Calculations on Hf3S4SeTe (P3m1) (+1.6% isotropic strain within the (0001) plane) with r2SCAN+D3(BJ) yield a strain perpendicular to the (0001) plane of -0.800 %. Calculations on PdCdCu3 (C2/c) with r2SCAN yield an E_form of -0.07 eV/atom. Calculations on PbSnO3 (lead tin oxide) (R-3) (with the lattice vectors of CaSnO3) with MACE-MPA-0 (machine-learned potential) yield a c11 of 243.9 GPa, a c12 of 159.0 GPa, a c13 of 75.12 GPa, a c33 of -24.30 GPa and a c44 of 33.33 GPa. With HSE06, we obtain for the Mg-Pt-Al compound MgPt2Al (P4/mmm) (uniaxial strain ε = -0.5% along [001]) a DOS within ~0.2 eV of E_F of 0.219 states/eV per atom and an average v_F of 9.327 10⁵ m/s. With HSEsol, we obtain for D022 Al3Nb a calculated electronic band gap of 0.00 eV. Measurements on Al3Nb (tI8 (Al3Ti type), I4/mmm) find a band gap of 0 eV (a metal, no gap). Calculations on Ga5PAs3Sb (Imm2) with r2SCAN yield a reciprocal of the direction-averaged inverse hole effective mass of 0.124 m_e, a modulus of rigidity (Hill average) of 45.79 GPa, a Hill-averaged Young's modulus of 112.8 GPa, a Poisson's ratio from the Hill-averaged bulk and shear moduli of 0.232 and a theoretical Vickers hardness (H_v, empirical model) of 6.914 GPa. Calculations on Cu2In2Se2TeS (P1) with r2SCAN yield a calculated density of 5.595 g/cc, a ⟨d_NN⟩ of 2.424 Å, a cell length a of 5.828 Å, a b-axis length of 5.855 Å, a c of 7.169 Å and a mean bond length between the In site and its 4 nearest neighbours of 2.641 Å. With TASK, we obtain for Cs2NaYbCl6 (Fm-3m) (+2.4% biaxial strain in the (001) plane) (remark: doubtful) a reciprocal of the direction-averaged inverse hole effective mass of 2.279 m_e. Calculations on Cs2AgCuBr6 (I4/mmm) with WC (remark: doubtful: it includes the strain energy of another functional's geometry) yield an E_form of -1.06 eV/atom. Calculations on the Ta-Cr-Co compound TaCr2Co5 (Cmmm) with r2SCAN yield a calculated density of 10.67 g/cc, a ⟨d_NN⟩ of 2.414 Å, a cell length a of 7.128 Å, a b-axis length of 7.235 Å, a c of 3.497 Å and a mean bond length between the Ta site and its 12 nearest neighbours of 2.584 Å. Calculations on CsAuMnTe2 (Cmme) (spins up-up-down) with HSE06 yield a highest spin magnetic moment among all atomic sites of 4.427 μ_B. With PET-OMat-S (machine-learned potential), we obtain for the Co-Pd compound Co3Pd5 (P4/mmm) (+3% isotropic strain within the (001) plane) an elastic strain energy of 13.71 meV/atom and a mean in-plane stress σ_∥ (positive = tensile) of 4.926 GPa.